Calculated properties

[r2SCAN meta-GGA] Sr2Rh5Zn5 intermetallic (Pmmm): ΔE_f = -0.4 eV/atom
[r2SCAN meta-GGA] yttrium nickel silicide (Y3Ni2Si2) (Immm): ΔE_f = -0.7 eV/atom
[r2SCAN meta-GGA] Rh2VGa intermetallic (P4/mmm): ΔE_f = -0.6 eV/atom
[r2SCAN+U] CuP2O6 (C2/c): ΔE_f = -2.1 eV/atom
[r2SCAN meta-GGA] Cs4Au3 (I-43d): ΔE_f = -0.3 eV/atom
[r2SCAN meta-GGA] La4Mg3Sn intermetallic (R-3m): ΔE_f = -0.3 eV/atom
[r2SCAN meta-GGA] calcium nickel rhodium germanide (CaNiRhGe2) (I-4m2): ΔE_f = -0.7 eV/atom
[r2SCAN+rVV10] C26H24Cl6Ga2P2 (P-1): ΔE_f = -0.2 eV/atom
[r2SCAN+rVV10] cobalt protactinium telluride (CoPaTe2) (P1): ΔE_f = -0.7 eV/atom
[r2SCAN meta-GGA] Lu2Os2Si2C (C2/m): ΔE_f = -0.8 eV/atom
[r2SCAN meta-GGA] Y3Pd2Zn intermetallic (P4/mmm): ΔE_f = -0.7 eV/atom
[r2SCAN+U] In2PuO6 (P42/mnm): ΔE_f = -2.2 eV/atom